Simulation summary

Q: What does r2SCAN give for orthorhombic CrNi₂Ir (Imma)?
A: The maximum local magnetic moment is 2.58 μB, the magnetisation μ0M is 0.33 T, the absolute value of the spin polarization at EF is 76 % and the energy change from FM to the most stable non-FM ordering is 47 meV per magnetic atom.